Computed values

When WNbC2 (P31m) is calculated with GGA-PBEsol, the volume is 11.4 Å³/atom.
We ran GGA-PBEsol on VIr₂Zn (P4/mmm) ((001) in-plane biaxial strain of +2%, no out-of-plane cell relaxation) and found that its softest optical mode frequency at q = 0 (negative if unstable) is 79.16 cm-1.